Calculated properties

ZrSn3Se8 (P-3m1, No. 164) / r2SCAN+D3(BJ) / m_e*: 0.44 mₑ
Cd3HgCl5Br3 (Cm, No. 8), 2D sheet, 2L / PBE+D3(BJ) / m_e*: 0.56 mₑ
LuAlO3 (R3c, No. 161) / PBE / m_e*: 0.37 mₑ
alpha-MoO3 (Pnma), sheet, 1 layer / rev-vdW-DF2 / m_e*: 0.60 mₑ
r-BN, 2D sheet, layer number N = 1 / LDA (VWN) / m_e*: 0.93 mₑ
Hf2ZrSnTi4O16 (C2, No. 5) / PBE (remark: doubtful) / m_e*: 2.07 mₑ
Al6AsPN4 (Cm, No. 8) / PBE / m_e*: 0.37 mₑ
Sn2TiSiO8 (Pm) / PBE / m_e*: 0.52 mₑ
ScInO3 (R-3, No. 148) / r2SCAN+rVV10 / m_e*: 0.45 mₑ
Sn2SeS3 (P-3m1), sheet, 3 layers / r2SCAN+D3(BJ) / m_e*: 0.37 mₑ
ordered Cs0.75Rb0.25Cl (Im-3m, No. 229) / PBE / m_e*: 0.40 mₑ
CuTeBr (Fddd, No. 70), 2D sheet, 2L / PBE+D3(BJ) / m_e*: 0.74 mₑ